Computed values

With PBEsol, we obtain for tetragonal NbHf$_{2}$GaO$_{8}$ [I$\bar{4}$] an E$_{f}$ of -3.0 eV/atom.

Calculations on cubic ordered Sc$_{0.25}$Al$_{0.75}$N [Pm$\bar{3}$m] (under uniaxial strain of +3% in the [110] direction) with GW (G0W0@PBE) yield a theoretical E$_{g}$ of 3.3 eV.

Calculations on InSn [C222] with PBEsol yield a theoretical E$_{g}$ of 0.0 eV. Experimentally, InSn (phase not stated) has a band gap of 0 eV (a metal, no gap).

Calculations on tetragonal ordered Hg$_{0.5}$Zn$_{0.5}$Te [P$\bar{4}$m2] with LDA (remark: without LO-TO splitting) yield a maximum zone-center phonon frequency (no LO-TO splitting) of 181 cm⁻¹.

With MACE-MPA-0+D3(BJ) (machine-learned potential), we obtain for monoclinic lanthanum pentaphosphide [P2$_{1}$/m] (biaxial ε$_{∥}$ = -1.5%, (001) plane) (remark: doubtful: it relaxed to a cell whose proportions differ from the given one's by over 8%) an elastic strain energy of 3.965 meV/atom and an average in-plane normal stress (+ tensile, − compressive) of -2.257 GPa.

Calculations on orthorhombic AlNiTi [Amm2] (under uniaxial strain of +3% in the [010] direction) with PBE yield a magnetic moment per atom of 0.2 μB per atom.

Calculations on rhombohedral ordered AlP$_{0.25}$As$_{0.75}$ [R3m] (biaxial ε$_{∥}$ = +1.5%, (0001) plane) with GFN1-xTB (tight binding) yield an elastic strain energy of 4.058 meV/atom and an average in-plane normal stress (+ tensile, − compressive) of 1.947 GPa.

Calculations on PbSnSSe [P4/mmm] (+2% uniaxial strain along [110], other dimensions held) with LAK yield an elastic strain energy of 3.622 meV/atom and a σ$_{uniaxial}$ (tensile > 0) of 1.970 GPa.

With PBE, we obtain for a sheet of BiAsSe2Te (-2% biaxial strain in its plane) an elastic strain energy of 6.871 meV/atom and a mean in-plane stress (σ$_{xx}$ + σ$_{yy}$)/2 (negative in compression) of -1.866 N/m.

Calculations on trigonal HfSSe [P3m1] (ordered, space group P3m1, 50% unlike pairs) with PET-MAD-S 1.6+D3(BJ) (machine-learned potential) yield a total energy minus that of the P3m1 configuration in which 25% of pairs are unlike of -0.225 meV/atom.

With GW (G0W0@PBE), we obtain for cubic STO ((001) plane strained biaxially by +1%, remaining dimensions unchanged) a theoretical E$_{g}$ of 3.1 eV. When unstrained SrTiO3 (perovskite, Pm-3m) is measured, the band gap is 3.25 eV (indirect).

Calculations on trigonal Zn$_{5}$MgO$_{6}$ [P3m1] (biaxial ε$_{∥}$ = +2%, (0001) plane) with CHGNet 0.3.0+D3(BJ) (machine-learned potential) yield a volume per atom of 12 Å3/atom.

With r2SCAN, we obtain for orthorhombic ordered Hf$_{0.75}$Ti$_{0.25}$O$_{2}$ [Amm2] a lattice parameter a of 3.524 Å, a b of 7.031 Å, a c lattice constant of 10.35 Å, a density of 9.208 g/cm^3 and a mean NN distance of 1.994 Å.

With PET-MAD-S 1.6 (machine-learned potential), we obtain for monoclinic Mo$_{5}$Ti$_{3}$ [C2/m] a lowest Γ-point phonon frequency excluding acoustic modes (imaginary reported as negative) of 131.1 cm⁻¹.

With LDA, we obtain for trigonal Sn$_{4}$Ge$_{7}$Si [P3m1] (biaxial ε$_{∥}$ = +0.8%, (0001) plane) (remark: doubtful) an elastic strain energy of 1.274 meV/atom.

Calculations on VWO5 [Pmm2] with PBE yield a density of states N(E) averaged over approximately E$_{F}$ ± 0.4 eV of 0.244 states/eV per atom, a spin polarization near the Fermi level of 22.41 % and a max. atomic spin moment m$_{s}$ of 0.568 Bohr magnetons.

With EAM (force field), we obtain for FeCo3Ni [Cm] a polycrystalline shear modulus in the Voigt-Reuss-Hill approximation of 57.93 GPa, a polycrystalline Young's modulus (Hill) of 155.7 GPa, a ν$_{VRH}$ of 0.344, a longitudinal acoustic velocity (polycrystalline average) of 5.294 km s⁻¹, a transverse wave speed c$_{T}$ in a polycrystalline solid of 2.584 km s⁻¹ and a Debye temperature from elastic constants of 386.8 K.

With MACE-MPA-0 (machine-learned potential), we obtain for rhombohedral HfBaS$_{2}$ [R3m] a polycrystalline shear modulus in the Voigt-Reuss-Hill approximation of 7.09 GPa, a polycrystalline Young's modulus (Hill) of 20.31 GPa, a second-order elastic constant C$_{11}$ of 51.43 GPa, a second-order elastic constant C$_{12}$ of 46.53 GPa, a second-order elastic constant C$_{13}$ of 40.56 GPa and a second-order elastic constant C$_{33}$ of 113.0 GPa.

With PET-OMat-S (machine-learned potential), we obtain for Li2BiNbO6 [R-3] a lowest Γ-point phonon frequency excluding acoustic modes (imaginary reported as negative) of 118.3 cm⁻¹.

With vdW-DF-cx, we obtain for a nanosheet of TiZrHfSe$_{6}$ (under an in-plane biaxial strain of +1.2%) an IP of 5.6 eV.

With PBEsol, we obtain for orthorhombic Ge$_{2}$N$_{2}$O [Cmc2$_{1}$] a conduction-band effective mass of 0.32 m₀.

With optB88-vdW, we obtain for double perovskite Cs2NaScCl6 [Fm-3m] a volume per atom of 29 Å3/atom.

With mBJ, we obtain for orthorhombic ordered Sn$_{0.1}$Si$_{0.9}$ [Imm2] (remark: doubtful) a conduction-band effective mass of 0.28 m₀.

With HSE03, we obtain for rutile manganese difluoride [P4$_{2}$/mnm] (remark: not the ground state) a max. atomic spin moment m$_{s}$ of 4.652 Bohr magnetons. As measured, it has an ordered moment of 5 μB (rutile, for Mn).

Calculations on monoclinic Pb$_{3}$Ge$_{5}$ [Pm] with PBE (remark: doubtful: it includes the strain energy of another functional's geometry) yield an E$_{f}$ of 0.2 eV/atom.

Calculations on Sr2HfSnO6 [C2/m] with AM05 yield a volume per atom of 13 Å3/atom.

With PBEsol, we obtain for Zn2SSe [P3m1] (+3% biaxial strain in the (0001) plane) a static relative permittivity of 10.

Calculations on trigonal ordered HgS$_{0.25}$Se$_{0.75}$ [P3m1] with PET-OMAD-S (machine-learned potential) yield a volume per atom of 28 Å3/atom.

Calculations on Sb10Te3 [R-3m] with r²SCAN+rVV10 yield a density of states N(E) averaged over approximately E$_{F}$ ± 0.4 eV of 0.181 states/eV per atom.

Calculations on a nanosheet of VMoS$_{4}$ (uniaxially strained in-plane by +1.6%, normal to a shortest lattice vector) with revPBE yield a density of states N(E) averaged over approximately E$_{F}$ ± 0.2 eV of 0.518 states/eV per atom.

Calculations on rock salt yttrium monoselenide ((001) plane strained biaxially by -3%, remaining dimensions unchanged) with r²SCAN+rVV10 yield a theoretical E$_{g}$ of 0.0 eV. In experiments on unstrained YSe (Fm-3m), the band gap is 0 eV (a metal, no gap).

Calculations on Sr2ZrSnO6 [P4mm] with rigid-ion Morse (force field) (remark: doubtful) yield a ΔE relative to Amm2 of -0.01 meV/atom.